{"compound": "rhombohedral RbSmO2", "space_group": "R-3m", "system": "Rb vacancy defect, growth conditions most conducive to defect formation", "method": "r2SCAN with HSE06 band edges", "remark": "further charges may be stable", "formation energy at the VBM for charge state 0 [eV]": 1.65, "formation energy at the VBM for charge state -1 [eV]": 2.48}
{"compound": "K2NiF4-type Ba2ZrS4", "system": "(1 1 0) surface plane, terminated by half a layer of S, with Ba2ZrS2 beneath, from the bulk band edges", "method": "r2SCAN+rVV10", "ionisation energy [eV]": 5.82}
{"compound": "Cu2InAlS4", "space_group": "I-42m", "system": "Cr on Cu's site", "method": "r2SCAN with HSE06 band edges", "(0/+) CTL above the VBM [eV]": 1.06, "(0/+) CTL below the CBM [eV]": 0.70}
{"compound": "orthorhombic Ba2SiO4", "space_group": "Pnma", "system": "K on Ba's site, site 4c at 0.34 0.25 0.92", "method": "r2SCAN with HSE06 band edges", "remark": "further charges may be stable", "photoluminescence linewidth at 300 K for recombination of a conduction-band electron with the defect in charge state 0 [eV]": 0.71}
{"compound": "Cs2TaCl6", "space_group": "Fm-3m", "system": "(110) surface, ending in 2 Cl over Cs2TaCl2, from the bulk band edges", "method": "r2SCAN+rVV10", "ionisation energy [eV]": 4.36}
{"compound": "monoclinic Sr3Ga2As4", "space_group": "C2/c", "system": "(1 1 0) surface plane, As-terminated, with Ga beneath", "method": "r2SCAN+rVV10", "directionally averaged tensile surface stress [N/m]": 0.9}
{"compound": "D022 NbPd3", "space_group": "I4/mmm", "system": "(Nb_Pd + Pd_Nb) defect complex, charge: 0", "method": "DFT-r2SCAN", "defect formation energy E_form of a closely spaced antisite pair [eV]": 1.80}
{"compound": "rhombohedral Ti4C3N", "space_group": "R-3m", "system": "(0001) surface plane, terminated by half a layer of N, with Ti beneath", "method": "DFT-r2SCAN", "directionally averaged tensile surface stress [N/m]": -3.2}
{"compound": "hexagonal Al5C3N", "space_group": "P63mc", "system": "C-site P, Wyck. 2a, frac. coords. 0 0 0.35, most defect-favoring growth limit", "method": "r2SCAN with HSE06 band edges", "formation energy (EF = Eg/2) [eV]": 1.67}
{"compound": "beta-Si3N4", "space_group": "P63/m", "system": "Al on Si's site next to O on N's site", "method": "DFT-r2SCAN", "remark": "the host may rearrange around Al_Si–O_N(-2); the host may rearrange around O_N(-1)", "binding energy Eb ((Al_Si-O_N)[2-] from Al_Si[-] + O_N[-], > 0 is attractive) [eV]": -0.23}
{"compound": "monoclinic WO3", "space_group": "P21/c", "system": "(0 1 0) surface plane, terminated by half a layer of O, with half a layer of O and W2O3 beneath, from the bulk band edges", "method": "DFT-HSE06", "ionisation energy [eV]": 9.02}
{"compound": "YGaS3", "space_group": "Ama2", "system": "interstitial H, in the growth that favours it most", "method": "r2SCAN+rVV10 with HSE06 band edges", "formation energy at the VBM for charge state +1 [eV]": -0.52, "formation energy at the VBM for charge state -1 [eV]": 3.56}
{"compound": "monoclinic InGaZnO4", "space_group": "P2/m", "system": "H–N complex (H_i–N_O), ordered alloy phase", "method": "DFT-HSE06", "remark": "N_O–H_i(+5) may not be converged; shallow levels aren't counted", "upper limit of the stable charge-state range [e]": 5}
{"compound": "hexagonal perovskite Ba5Nb4O15", "system": "(01-11) surface plane, BaO-terminated, with Ba beneath, from the bulk band edges", "method": "DFT-HSE06", "ionisation energy [eV]": 5.02}
{"compound": "tetragonal ordered Cd0.2Zn0.8Se", "space_group": "I-4m2", "system": "Cd-site Dy, growth conditions most conducive to defect formation", "method": "r2SCAN with HSE06 band edges", "formation energy at the VBM for charge state +1 [eV]": -0.31, "formation energy at the VBM for charge state 0 [eV]": 1.78}
{"compound": "KNaNdNbO5", "space_group": "P4/nmm", "system": "(101) surface, ending in Na over 2 O, from the bulk band edges", "method": "DFT-HSE06", "remark": "4f levels left out", "ionisation energy [eV]": 5.18}
{"compound": "GaV2O5", "space_group": "P-1", "system": "(010) surface, ending in 2 O over 2 O and 2 Ga and, on the other side, ending in 2 O over V2O2", "method": "DFT-r2SCAN", "average surface energy of the two slab faces [J m-2]": 1.14, "mean surface stress (fxx + fyy)/2 (tension positive) [N/m]": 1.0}
{"compound": "cubic MgIn2S4", "space_group": "Fd-3m", "system": "In antisite on the S site", "method": "DD-RSH-CAM", "(3-/2-) CTL above the VBM [eV]": 3.23, "(3-/2-) CTL below the CBM [eV]": 0.09}
{"compound": "Sc0.5In1.5Si2O7", "space_group": "C2/m", "system": "random solid solution", "method": "DFT-r2SCAN", "average Sc–O bond length [angstrom]": 2.13, "average In–O bond length [angstrom]": 2.18}
{"compound": "tetragonal Ca2Co6P5", "space_group": "I4/mmm", "system": "(1 0 3) surface plane, terminated by half a layer of P, with P and Co beneath", "method": "DFT-r2SCAN", "directionally averaged tensile surface stress [N/m]": 0.2}
{"compound": "fergusonite YTaO4", "space_group": "C2/c", "system": "H interstitial defect, growth conditions most conducive to defect formation", "method": "r2SCAN with HSE06 band edges", "formation energy (EF = Eg/2) [eV]": 0.88}
{"compound": "monoclinic HfO2", "space_group": "P21/c", "system": "Mg on Hf's site next to Sn on Hf's site", "method": "PBE0", "remark": "the host may rearrange around Mg_Hf–Sn_Hf(+1); a lower state of Mg_Hf–Sn_Hf(+1) may be missing; the host may rearrange around Mg_Hf(+1)", "binding energy Eb ((Mg_Hf-Sn_Hf)[+] from Mg_Hf[+] + Sn_Hf[0], > 0 is attractive) [eV]": 0.31}
{"compound": "trigonal SrCoRuO6", "space_group": "P312", "system": "(10-11) surface plane, terminated by half a layer of O, with 2 O and Ru beneath", "method": "r2SCAN+U", "electron work function [eV]": 6.46}
{"compound": "monoclinic As2O3", "space_group": "P21", "system": "layer: kind 2 of 2", "method": "DFT-HSE06", "calculated single-layer band gap [eV]": 5.20}
{"compound": "triclinic Sc11Nb3O24", "space_group": "P1", "system": "Sc-site Zr, 1a site at (0.18, 0.36, 0.88)", "method": "r2SCAN with HSE06 band edges", "emission FWHM at 300 K for hole capture in charge state 0 [eV]": 0.64}
{"compound": "monoclinic La6N3SeS2", "space_group": "C2/m", "system": "(1 0 0) surface plane, La-terminated, with NS beneath", "method": "DFT-r2SCAN", "surface energy [J m-2]": 0.70}
{"compound": "orthorhombic AgBiSCl2", "space_group": "Cmcm", "system": "Bi-site Ni", "method": "DFT-HSE06", "remark": "further charges may be stable", "(2-/-) CTL above the VBM [eV]": 1.41, "(2-/-) CTL below the CBM [eV]": 0.55}
{"compound": "cubic In5S8", "space_group": "F-43m", "system": "(3 3 1) surface plane, terminated by half a layer of S, with 2 In beneath", "method": "DFT-r2SCAN", "electron work function [eV]": 6.51}
{"compound": "monoclinic C2H10N2O6P2Zn2", "space_group": "P21/c", "system": "O-site F, Wyckoff 4e, x = 0.43, y = 0.73, z = 0.2, equilibrated with the competing phases the compound would decompose into", "method": "r2SCAN+rVV10 with HSE06 band edges", "formation energy (EF = Eg/2) [eV]": 1.81}
{"compound": "Ta3Nb5", "space_group": "P4/mmm", "system": "(110) surface, ending in Ta3Nb5 over Ta3Nb5", "method": "DFT-r2SCAN", "directionally averaged tensile surface stress [N/m]": 2.4}
{"compound": "luzonite-type In0.75Ga0.25As", "space_group": "P-43m", "system": "(1 0 0) surface plane, terminated by half a layer of In, with 2 As beneath, from the bulk band edges", "method": "DFT-HSE06", "electron affinity (EA) [eV]": 4.22}
{"compound": "monoclinic Mg5CrS6", "space_group": "C2/m", "system": "(1 1 1) surface plane, Mg2S2-terminated, with MgCrS2 beneath", "method": "DFT-r2SCAN", "Cr magnetic moment (topmost sites, within atomic spheres) [μ_B]": 3.39}